DFT results

1. RbCsMgBr2Cl2 [I4mm]: r2SCAN meta-GGA formation energy -2.16 eV/atom
2. AlCuRuPt [P4$_2$/mmc]: optPBE-vdW formation energy -0.39 eV/atom